Simulation summary

Cs1 Te1 Tl1 [P3m1, No. 156] by HISS+SOC → calculated direct band gap 1.880 eV
Ag1 Al4 Pt3 Sr2 [P-4m2, No. 115] by DFT (PBEsol) → average DOS within approximately ±0.4 eV of the Fermi level 0.545 states/eV per atom
Au1 Pt5(110) [P4/mmm, No. 123], film 7.9 angstroms in thickness by r2SCAN+SOC → average DOS within approximately ±0.2 eV of the Fermi level 1.249 states/eV per atom
Cu1 In1 Nb1 Rh1(110) [F-43m, No. 216], film 4.4 angstroms in thickness by HSE06 hybrid DFT (remark: doubtful: it includes the strain energy of another functional's geometry) → surface formation energy 1.69 J m-2
Ba1 O6 Pb1 Sn2 [Pmm2, No. 25], La-on-Ba substitution (LaBa), sublattice concentration 1/4 by PET-OMat-S (machine-learned potential) → energy of substitution -1.72 eV
Al1 Au2 Ca1 [R-3m, No. 166] by rev-vdW-DF2 → average DOS within approximately ±0.2 eV of the Fermi level 0.447 states/eV per atom, Fermi-surface average of vF 7.916 10⁵ m/s
Ta3Nb5P8 [Cm], Ge substituting for P (site 4 of 8), 1 in 16 by r2SCAN+SOC → average DOS within approximately ±0.4 eV of the Fermi level 0.305 states/eV per atom
Cd2 Se1 Te2 Zn1 [Cmc21, No. 36] by r2SCAN meta-GGA → formation energy -0.63 eV per atom